First-principles data

formula & space group & functional & magnetic moment [μB/atom] \\
\hline
Ra2IrO5 & Pnma & r2SCAN+rVV10 & 0.00 \\
alpha-MnMoO$_{4}$ & C2/m & r2SCANh & 0.00 \\